First-principles data

tetragonal Pd5SiBi (space group P4/mmm, no. 123) | r2SCAN meta-GGA | Bader volume averaged over Pd sites: 17.1 Å³ | Bader volume averaged over Si sites: 10.1 Å³ | Bader volume averaged over Bi sites: 19.2 Å³